Relaxed structures from a DFT study of an O vacancy near the interface of Al2O3/SiO2 on Si(001)

They can include metastable forms and reference structures, such as a clean host or a free molecule. Learned potentials proposed many of the starting structures, and made any amorphous part.

A periodic cell (Al42H4O118Si118, charge +1, net moment 1 μB), relaxed in r2SCAN:
282
Lattice="10.8885 0 0 0 10.8885 0 -0.3053 0.1939 35.7492" pbc="T T T"
Si 7.045 7.085 0.067
Si 0.918 6.55 0.185
Si 6.494 1.108 0.349
Si 9.192 9.387 0.386
Si 3.508 3.527 0.474
Si 4.192 9.914 0.534
Si 1.894 1.759 0.603
Si 9.747 4.219 0.554
Si 2.599 5.433 1.524
Si 5.414 8.153 1.513
Si 8.092 5.514 1.598
Si 10.826 8.2 1.612
Si 8.053 0.011 1.737
Si 5.357 2.712 1.681
Si 0.094 2.711 1.802
Si 2.792 0.137 2.021
Si 4.028 6.792 2.876
Si 9.499 1.361 3.028
Si 6.747 4.13 2.96
Si 9.469 6.847 3.017
Si 1.307 9.533 3.038
Si 6.718 9.495 3.042
Si 1.365 4.158 3.117
Si 4.171 1.457 3.285
Si 5.383 5.478 4.34
Si 2.709 8.152 4.342
Si 8.136 2.767 4.353
Si 10.828 5.488 4.421
Si 8.125 8.192 4.412
Si 10.839 10.895 4.416
Si 2.727 2.827 4.516
Si 5.468 10.864 4.512
Si 1.344 6.832 5.749
Si 6.753 6.823 5.737
Si 1.327 1.393 5.762
Si 6.841 1.389 5.778
Si 9.482 4.104 5.766
Si 4.09 4.168 5.824
Si 4.042 9.512 5.777
Si 9.489 9.55 5.782
Si -0.022 2.753 7.146
Si 5.46 2.752 7.125
Si 8.125 5.48 7.122
Si -0.01 8.194 7.12
Si 2.691 10.912 7.123
Si 2.697 5.504 7.164
Si 5.421 8.175 7.151
Si 8.171 10.926 7.168
Si 4.08 1.39 8.463
Si 9.535 1.381 8.52
Si 1.347 4.123 8.516
Si 6.782 4.126 8.493
Si 4.052 6.846 8.529
Si 9.517 6.835 8.48
Si 1.349 9.544 8.485
Si 6.797 9.55 8.507
Si 8.169 2.784 9.829
Si 2.758 2.766 9.855
Si -0.008 5.508 9.886
Si 5.404 5.466 9.874
Si 2.696 8.21 9.892
Si 8.183 8.195 9.879
Si 0.009 10.882 9.865
Si 5.403 10.901 9.854
Si 6.779 1.425 11.124
Si 1.418 1.351 11.151
Si 9.51 4.136 11.209
Si 6.78 6.826 11.197
Si 4.059 4.146 11.293
Si 1.355 6.869 11.291
Si 4.057 9.541 11.262
Si 9.586 9.512 11.271
Si 8.171 0.091 12.434
Si 0.085 2.752 12.433
Si 5.483 2.757 12.573
Si 8.111 5.483 12.583
Si 5.429 8.149 12.601
Si 2.7 10.915 12.625
Si 2.69 5.523 12.707
Si 0.046 8.18 12.774
Si 9.57 1.45 13.719
Si 6.829 9.631 13.761
Si 4.091 1.419 13.892
Si 1.254 4.086 13.957
Si 6.832 4.079 13.998
Si 9.469 6.729 14.035
Si 4.127 6.831 14.121
Si 1.426 9.63 14.17
Si 8.637 3.062 15.13
Si 8.355 8.517 15.11
Si 5.379 10.821 15.141
Si 2.887 2.948 15.204
Si 10.542 10.843 15.243
Si 10.308 4.864 15.251
Si 5.222 5.109 15.395
Si 3.155 8.555 15.448
O 9.575 9.546 15.377
O 3.99 4.072 15.616
O 4.352 9.638 15.604
H 6.027 0.533 16.334
O 8.276 2.219 16.505
O 2.308 2.352 16.602
H 10.709 5.184 16.649
O 7.698 8.354 16.595
O 10.435 0.676 16.706
O 5.763 5.353 16.903
O 2.858 8.194 17.026
Si 9.19 1.341 17.545
O 7.891 6.241 18.029
Si 8.09 7.826 18.054
Si 2.577 2.369 18.194
O 3.864 10.391 18.245
Si 6.524 5.416 18.326
O 8.336 0.27 18.375
Si 3.239 8.906 18.435
O 4.152 1.995 18.543
O 9.829 2.444 18.537
O 9.587 8.06 18.624
O 1.628 1.279 18.904
O 2.316 3.83 18.863
O 6.972 4.012 18.989
O 7.088 8.653 19.136
Si 4.346 0.592 19.326
O 1.841 9.072 19.258
O 5.739 6.151 19.484
O 4.187 8.191 19.47
Al 7.617 10.348 19.724
O 5.855 0.239 19.9
Si 9.969 2.719 20.103
Al 5.732 7.76 20.059
O 0.12 3.921 20.307
Si 9.701 8.011 20.259
Si 1.738 4.037 20.373
Al 1.551 1.013 20.607
Si 7.09 3.797 20.595
O 9.195 9.537 20.635
O 3.501 0.685 20.758
O 10.563 1.328 20.842
O 8.555 3.082 20.781
Si 1.575 8.778 20.799
O 8.937 6.784 20.887
O 0.286 7.864 20.871
O 2.201 5.42 20.971
O 5.914 2.813 21.053
O 7.822 0.461 21.313
O 2.17 2.666 21.257
Al 6.263 1.177 21.435
O 1.385 10.266 21.526
O 7.192 5.033 21.67
O 6.042 8.167 21.699
Al 9.509 10.965 21.672
O 2.57 8.159 21.939
Al 8.852 5.616 22.167
Al 2.911 6.391 22.189
Al 3.572 1.923 22.253
O 4.54 5.839 22.533
O 5.166 1.144 22.803
O 9.918 4.517 22.902
Al 6.322 5.906 23.108
Al 2.376 9.928 23.085
Al 5.603 8.651 23.26
O 10.028 10.866 23.275
O 2.612 0.825 23.389
O 3.388 3.162 23.565
O 8.118 6.417 23.576
O 4.067 9.54 23.603
O 2.381 5.829 23.796
Al 4.043 4.764 23.954
O 5.917 4.508 24.101
O 6.443 10.007 24.113
Al 4.981 11.013 24.207
O 0.538 2.463 24.268
O 5.868 7.28 24.289
Al 10.159 3.743 24.397
Al 10.219 1.154 24.504
Al 2.238 2.188 24.545
O -0.097 7.52 24.485
O 1.698 9.42 24.64
Al 9.062 7.195 24.82
O 8.996 2.365 24.914
Al 1.089 6.276 24.867
O 8.887 8.936 25.048
Al -0.093 9.261 25.255
O -0.01 4.963 25.45
Al 7.38 9.623 25.559
O 4.139 4.721 25.731
Al 3.199 9.383 25.672
O -0.079 0.156 25.756
Al 5.971 4.245 25.84
O 4.207 10.96 25.784
O 3.812 7.755 25.923
O 5.826 2.309 25.989
Al 5.461 7.205 26.022
Al 7.68 2.13 26.229
O 2.71 2.184 26.248
O 7.75 0.239 26.325
O 7.655 3.929 26.409
O 1.549 6.551 26.556
O 8.922 6.746 26.551
O 6.289 8.674 26.645
O 6.346 5.862 26.737
Al 4.375 1.712 26.849
O -0.091 9.064 27.071
Al 0.333 5.351 27.241
Al 3.38 4.702 27.283
Al 8.038 5.389 27.343
O 2.561 9.208 27.335
Al 0.22 10.981 27.492
O 1.702 4.224 27.599
Al 2.704 7.446 27.555
O -0.017 2.073 27.722
Al 9.664 7.929 27.772
Al 1.704 2.41 27.896
O 9.699 4.525 27.856
O 8.144 1.909 27.98
O 4.253 3.323 28.012
O 3.986 6.207 27.988
O 1.814 0.573 28.089
Al 8.168 10.967 28.072
O 8.24 8.904 28.253
O 4.42 0.71 28.435
Al 9.506 2.863 28.45
O 10.64 6.623 28.541
Al 6.465 8.758 28.456
Al 3.093 10.358 28.502
O 9.815 10.855 28.731
O 4.697 9.018 28.905
O 6.725 10.709 29.024
O 8.157 5.782 29.395
O 2.387 7.236 29.422
O 6.134 7.173 29.504
Si 5.53 0.698 29.736
O 2.322 2.703 29.703
Al 9.954 5.29 29.704
Al 4.199 6.723 29.716
Al 4.099 3.256 29.78
O 9.391 3.539 30.079
O 0.854 4.811 30.247
O 2.905 9.904 30.218
O 5.423 2.205 30.255
Si 9.971 10.731 30.375
O 4.143 5.003 30.457
Si 7.203 6.491 30.54
Si 4.38 9.235 30.534
Al 1.284 6.698 30.723
O 9.669 9.187 30.702
O 0.589 11.043 30.692
Si 1.423 3.412 30.95
O 8.959 0.897 30.977
O 5.21 10.551 30.973
O 10.33 6.605 31.057
O 4.38 7.816 31.21
Al 9.47 2.485 31.493
O 7.969 7.569 31.483
Al 1.747 10.119 31.495
O 6.588 5.57 31.737
Si 9.537 7.912 31.684
O 0.303 2.649 31.759
O 1.236 8.43 31.877
O 2.726 3.592 31.964
Si 3.4 5.067 32.001
O 2.272 6.149 32.042
O 8.352 2.883 32.704
O 2.554 10.915 32.781
O 4.472 5.274 33.159
Si 6.054 5.535 33.292
Si 0.324 8.341 33.276
O 0.468 9.847 33.881
Si 7.7 3.065 34.111
O 6.661 4.298 34.1
Si 1.84 10.709 34.185
O 6.294 6.797 34.307
O 0.869 7.322 34.419
O 6.88 1.796 34.714
H 3.55 3.912 34.799
O 1.374 1.194 34.905
H 9.397 10.329 34.973
O 2.798 9.763 35.116
O 8.866 3.424 35.173
O 7.862 8.431 35.539
O 10.422 5.548 35.646
O 5.025 0.229 35.667

A periodic cell (Al42H4O118Si118), relaxed in r2SCAN:
282
Lattice="10.8885 0 0 0 10.8885 0 -0.3053 0.1939 35.7492" pbc="T T T"
Si 7.062 7.087 0.08
Si 0.929 6.557 0.197
Si 6.506 1.109 0.357
Si 9.207 9.381 0.4
Si 3.518 3.528 0.483
Si 4.209 9.915 0.535
Si 1.907 1.764 0.61
Si 9.763 4.226 0.552
Si 2.612 5.437 1.524
Si 5.426 8.154 1.502
Si 8.108 5.511 1.594
Si 10.839 8.197 1.62
Si 8.064 0.01 1.734
Si 5.372 2.71 1.679
Si 0.102 2.716 1.793
Si 2.809 0.136 2.012
Si 4.043 6.794 2.878
Si 9.513 1.361 3.027
Si 6.761 4.129 2.962
Si 9.482 6.842 3.027
Si 1.323 9.535 3.043
Si 6.73 9.492 3.045
Si 1.377 4.157 3.119
Si 4.185 1.456 3.288
Si 8.15 2.765 4.347
Si 5.397 5.477 4.335
Si 2.723 8.153 4.338
Si 10.842 5.484 4.418
Si 8.136 8.189 4.405
Si -0.038 10.895 4.41
Si 2.743 2.826 4.506
Si 5.48 10.863 4.504
Si 1.358 6.83 5.749
Si 6.766 6.822 5.738
Si 1.34 1.394 5.76
Si 6.855 1.386 5.776
Si 9.494 4.1 5.768
Si 4.103 4.166 5.823
Si 4.055 9.513 5.778
Si 9.501 9.548 5.78
Si -0.009 2.749 7.138
Si 5.472 2.749 7.115
Si 8.136 5.478 7.114
Si 0.002 8.192 7.111
Si 5.433 8.173 7.143
Si 2.702 10.912 7.113
Si 2.71 5.501 7.157
Si 8.184 10.924 7.16
Si 4.092 1.387 8.459
Si 9.547 1.379 8.518
Si 1.36 4.12 8.514
Si 6.794 4.122 8.488
Si 4.063 6.845 8.526
Si 9.53 6.832 8.477
Si 1.36 9.543 8.481
Si 6.809 9.548 8.503
Si 2.769 2.762 9.846
Si 8.181 2.782 9.818
Si 5.412 10.895 9.842
Si 0.003 5.504 9.876
Si 5.414 5.463 9.861
Si 2.707 8.208 9.881
Si 8.197 8.193 9.868
Si 0.021 10.878 9.855
Si 1.431 1.343 11.149
Si 6.79 1.418 11.112
Si 9.525 4.13 11.206
Si 6.793 6.823 11.187
Si 4.071 4.144 11.285
Si 1.365 6.868 11.286
Si 4.067 9.537 11.26
Si 9.598 9.51 11.268
Si 8.182 0.087 12.417
Si 0.097 2.743 12.424
Si 5.492 2.749 12.549
Si 8.123 5.479 12.569
Si 5.444 8.146 12.586
Si 2.709 10.905 12.622
Si 2.7 5.521 12.692
Si 0.056 8.177 12.77
Si 9.584 1.436 13.713
Si 6.843 9.628 13.752
Si 4.101 1.42 13.881
Si 1.266 4.082 13.947
Si 6.841 4.069 13.976
Si 9.471 6.729 14.033
Si 4.142 6.829 14.11
Si 1.442 9.618 14.185
Si 8.643 3.055 15.106
Si 8.361 8.516 15.105
Si 5.392 10.823 15.121
Si 2.901 2.953 15.186
Si 10.312 4.856 15.232
Si 10.552 10.83 15.234
Si 5.236 5.102 15.357
O 9.581 9.537 15.411
Si 3.186 8.544 15.45
O 4.003 4.072 15.624
O 4.37 9.643 15.61
H 6.042 0.537 16.313
O 8.283 2.222 16.496
O 2.323 2.354 16.593
H 10.707 5.165 16.636
O 7.687 8.354 16.596
O 10.449 0.677 16.701
O 5.802 5.355 16.862
O 2.935 8.17 17.046
Si 9.201 1.344 17.523
Si 8.092 7.834 18.048
O 7.899 6.249 18.055
Si 2.587 2.377 18.178
O 3.879 10.402 18.244
Si 6.526 5.417 18.295
O 8.347 0.279 18.372
Si 3.281 8.907 18.445
O 4.163 2.01 18.545
O 9.835 2.446 18.527
O 9.591 8.077 18.615
O 1.641 1.287 18.898
O 2.32 3.836 18.856
O 6.973 4.017 18.974
O 7.098 8.653 19.158
O 1.866 9.062 19.246
Si 4.358 0.606 19.321
O 5.705 6.148 19.435
O 4.222 8.255 19.538
Al 7.628 10.36 19.711
O 5.866 0.25 19.903
Si 9.969 2.723 20.088
Al 5.757 7.729 20.073
Si 9.707 8.022 20.245
O 0.118 3.924 20.302
Si 1.736 4.044 20.361
Al 1.56 1.026 20.597
Si 7.093 3.81 20.576
O 9.204 9.546 20.631
O 3.514 0.701 20.756
O 10.568 1.337 20.838
O 8.555 3.087 20.771
Si 1.584 8.785 20.785
O 8.949 6.794 20.878
O 0.292 7.878 20.857
O 5.918 2.829 21.046
O 2.183 5.431 20.961
O 7.83 0.464 21.317
O 2.172 2.678 21.254
Al 6.276 1.196 21.428
O 1.397 10.276 21.51
O 7.192 5.052 21.643
Al 9.521 10.971 21.664
O 6.083 7.999 21.755
O 2.558 8.164 21.943
Al 3.583 1.936 22.24
Al 8.845 5.633 22.159
Al 2.89 6.396 22.183
O 4.516 5.84 22.512
O 5.181 1.163 22.798
O 9.907 4.534 22.902
Al 6.304 5.966 23.055
Al 2.383 9.934 23.069
Al 5.607 8.639 23.262
O 10.048 10.868 23.267
O 2.623 0.834 23.381
O 4.082 9.551 23.548
O 3.399 3.174 23.556
O 8.112 6.451 23.558
O 2.373 5.837 23.794
Al 4.054 4.778 23.939
O 5.927 4.55 24.071
O 6.445 10.003 24.101
Al 4.98 11.012 24.182
O 0.545 2.48 24.258
O 5.847 7.281 24.308
Al 10.159 3.757 24.392
Al 10.232 1.166 24.488
Al 2.248 2.202 24.531
O -0.099 7.539 24.475
O 1.708 9.437 24.632
Al 9.058 7.214 24.807
O 9.002 2.369 24.898
Al 1.086 6.293 24.862
O 8.885 8.954 25.044
Al -0.093 9.278 25.241
O -0.01 4.978 25.445
Al 7.374 9.631 25.559
O -0.072 0.173 25.745
O 4.154 4.742 25.719
Al 3.188 9.406 25.686
Al 5.991 4.271 25.807
O 4.212 10.967 25.764
O 3.804 7.78 25.924
O 5.834 2.335 25.981
Al 5.446 7.209 26.038
Al 7.687 2.147 26.216
O 2.72 2.198 26.234
O 7.743 0.253 26.318
O 7.676 3.949 26.375
O 1.544 6.574 26.55
O 8.921 6.763 26.539
O 6.285 8.682 26.647
O 6.352 5.868 26.74
Al 4.383 1.734 26.84
O -0.091 9.08 27.057
Al 0.336 5.368 27.235
Al 3.395 4.719 27.273
Al 8.046 5.401 27.333
O 2.554 9.227 27.345
Al 0.225 10.999 27.482
O 1.712 4.244 27.58
Al 2.696 7.463 27.557
O -0.012 2.093 27.709
O 9.703 4.539 27.848
Al 9.664 7.946 27.76
Al 1.711 2.431 27.882
O 8.152 1.929 27.966
O 4.253 3.336 28.007
O 3.994 6.232 27.973
O 1.819 0.594 28.075
Al 8.172 10.984 28.064
O 8.243 8.925 28.24
O 4.425 0.723 28.423
Al 9.513 2.879 28.447
O 10.638 6.64 28.528
Al 6.468 8.774 28.456
Al 3.091 10.379 28.508
O 9.822 10.871 28.718
O 4.698 9.034 28.904
O 6.73 10.729 29.018
O 8.163 5.798 29.389
O 2.391 7.245 29.417
O 6.141 7.191 29.501
Si 5.533 0.715 29.729
O 2.319 2.718 29.682
Al 9.96 5.31 29.702
Al 4.208 6.742 29.709
Al 4.095 3.274 29.781
O 9.398 3.555 30.074
O 5.422 2.221 30.244
O 0.86 4.828 30.235
O 2.905 9.919 30.22
O 4.154 5.024 30.442
Si 9.982 10.744 30.365
Si 7.211 6.506 30.54
Si 4.379 9.252 30.534
Al 1.294 6.725 30.735
O 9.678 9.201 30.689
O 0.601 11.052 30.681
Si 1.429 3.429 30.935
O 8.971 0.915 30.957
O 10.336 6.622 31.049
O 5.214 10.568 30.965
O 4.38 7.831 31.204
Al 9.477 2.5 31.492
O 7.978 7.59 31.472
Al 1.748 10.13 31.507
O 0.313 2.666 31.747
O 6.6 5.585 31.734
Si 9.547 7.931 31.683
O 2.753 3.596 31.927
O 1.244 8.43 31.865
Si 3.416 5.077 31.994
O 2.277 6.146 32.042
O 8.35 2.881 32.694
O 2.584 10.932 32.77
O 4.486 5.286 33.147
Si 6.069 5.543 33.297
Si 0.335 8.356 33.279
O 0.496 9.876 33.836
Si 7.712 3.066 34.113
O 6.663 4.291 34.084
Si 1.872 10.728 34.181
O 6.313 6.799 34.307
O 0.871 7.344 34.421
O 6.901 1.796 34.718
H 3.555 3.905 34.804
O 1.401 1.21 34.895
H 9.429 10.315 34.986
O 8.891 3.446 35.147
O 2.818 9.768 35.1
O 7.883 8.428 35.528
O 10.438 5.554 35.633
O 5.038 0.232 35.654

A periodic cell (Al42H4O118Si118, charge +1, net moment 1 μB), relaxed in r2SCAN:
282
Lattice="10.8885 0 0 0 10.8885 0 -0.3053 0.1939 35.7492" pbc="T T T"
O 5.659 0.012 0.08
Si 7.156 6.998 0.097
Si 1.125 6.454 0.3
Si 9.322 9.287 0.375
Si 3.631 3.453 0.536
Si 9.806 4.227 0.505
Si 4.403 9.955 0.497
Si 6.749 1.1 0.595
Si 1.965 1.73 0.63
Si 5.492 8.092 1.474
Si 2.735 5.332 1.634
Si 8.188 5.462 1.643
Si 0.073 8.135 1.615
Si 0.119 2.658 1.747
Si 5.474 2.671 1.778
Si 8.257 10.773 1.844
Si 2.894 0.067 1.972
Si 4.151 6.745 2.918
Si 6.853 4.095 3.035
Si 9.588 6.794 3.043
Si 9.638 1.299 3.093
Si 1.409 4.062 3.136
Si 6.812 9.399 3.062
Si 1.422 9.479 3.05
Si 4.245 1.373 3.308
Si 8.24 2.702 4.386
Si 0.028 5.421 4.444
Si 5.49 5.442 4.391
Si 2.809 8.098 4.36
Si 8.219 8.116 4.431
Si 2.792 2.741 4.522
Si 0.086 10.837 4.455
Si 5.559 10.788 4.516
Si 1.429 1.33 5.819
Si 6.922 1.325 5.792
Si 9.572 4.045 5.804
Si 4.159 4.107 5.827
Si 1.433 6.774 5.765
Si 6.856 6.77 5.789
Si 4.135 9.454 5.805
Si 9.579 9.496 5.793
Si 5.532 2.693 7.124
Si 0.071 8.135 7.127
Si 0.064 2.693 7.173
Si 2.777 5.443 7.174
Si 8.212 5.417 7.152
Si 5.509 8.121 7.176
Si 2.788 10.849 7.153
Si 8.254 10.869 7.176
Si 4.163 1.339 8.488
Si 9.607 1.327 8.541
Si 1.425 4.072 8.542
Si 6.85 4.066 8.505
Si 4.126 6.792 8.546
Si 9.598 6.783 8.502
Si 1.423 9.488 8.501
Si 6.877 9.503 8.529
Si 8.236 2.732 9.836
Si 2.831 2.711 9.869
Si 5.473 5.41 9.879
Si 0.064 5.456 9.901
Si 8.261 8.145 9.89
Si 2.764 8.155 9.9
Si 0.081 10.825 9.874
Si 5.477 10.848 9.868
Si 6.846 1.377 11.133
Si 1.484 1.295 11.169
Si 9.576 4.085 11.224
Si 6.847 6.779 11.2
Si 4.123 4.1 11.304
Si 1.411 6.83 11.308
Si 4.115 9.493 11.275
Si 9.655 9.466 11.291
Si 0.144 2.695 12.44
Si 8.238 10.935 12.431
Si 5.541 2.705 12.565
Si 8.174 5.441 12.584
Si 5.492 8.104 12.595
Si 2.755 10.855 12.646
Si 2.743 5.482 12.7
Si 0.104 8.136 12.802
Si 9.629 1.395 13.736
Si 6.883 9.596 13.753
Si 4.146 1.377 13.896
Si 1.307 4.05 13.952
Si 6.88 4.038 13.982
Si 9.508 6.693 14.061
Si 4.174 6.799 14.113
Si 1.481 9.581 14.224
Si 8.678 3.026 15.108
Si 8.384 8.487 15.117
Si 5.439 10.784 15.135
Si 2.943 2.921 15.18
Si 10.355 4.817 15.247
Si 5.26 5.076 15.339
Si 10.578 10.789 15.269
Si 3.236 8.508 15.48
O 9.606 9.496 15.46
O 4.049 4.029 15.645
O 4.423 9.603 15.643
H 6.094 0.498 16.326
O 8.295 2.199 16.5
O 2.34 2.326 16.584
O 7.656 8.348 16.597
O 10.458 0.642 16.738
H -0.137 5.111 16.655
O 5.812 5.393 16.841
O 3.005 8.138 17.092
Si 9.205 1.328 17.53
O 7.88 6.268 18.109
Si 8.062 7.852 18.05
Si 2.576 2.38 18.166
Si 6.492 5.442 18.284
O 3.905 10.409 18.261
O 8.339 0.288 18.402
O 9.827 2.438 18.539
Si 3.303 8.918 18.472
O 4.147 2.028 18.575
O 9.565 8.122 18.6
O 2.285 3.843 18.832
O 1.624 1.295 18.892
O 6.911 4.031 18.961
O 7.073 8.669 19.188
O 1.86 9.104 19.228
Si 4.352 0.622 19.338
O 5.646 6.175 19.413
O 4.197 8.313 19.645
Al 7.611 10.377 19.73
O 5.859 0.272 19.94
Si 9.929 2.744 20.091
Al 5.743 7.732 20.096
Si 9.684 8.048 20.221
O 0.082 3.944 20.299
Si 1.699 4.066 20.327
Al 1.53 1.062 20.583
Si 7.04 3.831 20.556
O 9.186 9.563 20.646
O 3.49 0.714 20.769
O 8.505 3.11 20.76
O 8.919 6.825 20.849
O 0.271 7.902 20.828
Si 1.542 8.839 20.755
O 10.536 1.372 20.876
O 2.145 5.461 20.918
O 5.875 2.851 21.058
O 2.146 2.706 21.239
O 7.82 0.472 21.375
Al 6.275 1.228 21.446
O 1.343 10.322 21.499
O 7.13 5.089 21.608
Al 9.521 10.973 21.681
O 6.08 7.928 21.816
O 2.489 8.23 21.949
Al 8.782 5.659 22.107
Al 2.809 6.457 22.131
Al 3.57 1.974 22.206
O 4.434 5.959 22.508
O 5.157 1.199 22.801
O 9.857 4.566 22.838
Al 6.238 6.072 22.983
Al 2.338 9.939 23.044
Al 5.577 8.68 23.278
O 10.067 10.813 23.297
O 2.645 0.844 23.4
O 3.348 3.215 23.522
O 8.059 6.496 23.498
O 4.029 9.545 23.557
O 2.278 5.879 23.735
Al 3.964 4.846 23.89
O 5.82 4.658 24.014
O 6.357 10.068 24.141
Al 4.853 0.164 24.159
O 0.498 2.497 24.219
Al 10.087 3.769 24.306
O 5.879 7.371 24.366
Al 10.208 1.179 24.465
Al 2.209 2.239 24.498
O -0.191 7.584 24.461
O 1.656 9.463 24.627
Al 8.954 7.281 24.747
O 8.95 2.369 24.81
Al 0.987 6.314 24.796
O 8.809 9.027 25.048
Al -0.163 9.343 25.175
O -0.103 4.986 25.375
Al 7.327 9.749 25.562
Al 5.871 4.351 25.733
O 4.032 4.748 25.678
Al 3.13 9.429 25.691
O -0.155 0.222 25.776
O 4.157 10.987 25.78
O 5.742 2.433 25.97
O 3.866 7.862 26.029
Al 7.605 2.31 26.076
O 7.627 4.086 26.11
Al 5.503 7.296 26.076
O 2.623 2.214 26.217
O 7.63 0.398 26.319
O 1.519 6.518 26.471
O 8.78 6.794 26.475
Al 4.29 1.777 26.819
O 6.223 5.868 26.785
O 6.493 8.696 26.806
O -0.189 9.071 27.014
Al 0.249 5.284 27.132
Al 3.246 4.688 27.214
Al 7.949 5.386 27.272
O 2.437 9.221 27.331
Al 2.594 7.447 27.535
Al 0.089 10.977 27.509
O 1.569 4.182 27.57
Al 9.665 7.837 27.642
O 9.595 4.492 27.808
O 7.944 2.241 27.904
Al 1.576 2.409 27.945
Al 7.939 0.524 28.041
O 1.729 0.596 28.039
O -0.172 2.026 27.961
O 4.117 3.327 28
O 3.773 6.153 28.011
O 10.622 6.554 28.346
O 4.357 0.71 28.4
Al 3 10.378 28.479
O 9.472 10.691 28.53
Al 9.372 2.924 28.648
Al 6.406 8.681 28.596
O 8.38 8.344 28.883
O 4.646 9.059 28.921
O 6.7 10.701 29.033
O 7.979 5.739 29.263
O 5.877 7.015 29.403
O 2.239 7.323 29.411
Al 9.863 5.428 29.608
Si 5.421 0.695 29.724
Al 4.004 6.71 29.712
O 2.21 2.835 29.758
Al 4.004 3.307 29.767
O 5.324 2.214 30.212
O 9.267 3.832 30.178
O 2.788 9.948 30.2
Si 9.73 10.909 30.169
O 8.931 1.381 30.339
O 0.687 5.005 30.386
Si 6.953 6.325 30.427
O 0.392 10.923 30.36
O 3.99 5.022 30.504
Si 8.903 8.18 30.504
Si 4.247 9.26 30.541
O 10.09 7.067 30.659
Al 1.13 6.916 30.763
Si 1.303 3.557 30.997
O 9.147 9.667 31.02
O 5.118 10.563 30.964
O 7.605 7.602 31.213
O 4.269 7.83 31.181
Al 1.511 10.172 31.406
Al 9.375 2.67 31.478
O 0.202 2.644 31.664
O 6.527 5.436 31.699
O 1.062 8.479 31.859
O 2.504 3.766 32.096
Si 3.281 5.183 32.071
O 2.197 6.336 32.051
O 2.262 0.241 32.596
O 8.263 2.554 32.716
O 4.405 5.417 33.163
Si 6.019 5.433 33.299
Si 1.657 8.206 33.474
O 6.466 4.035 33.915
Si 7.72 3.029 34.124
O 0.932 9.555 34.136
Si 1.987 10.812 34.146
O 6.449 6.613 34.321
O 1.24 7.027 34.495
O 3.296 10.125 34.822
O 1.4 1.222 34.895
O 8.915 3.801 34.871
H 3.666 3.865 34.859
O 7.191 1.797 34.99
H 9.534 10.22 34.953
O 7.957 8.352 35.525
O 10.569 5.531 35.733
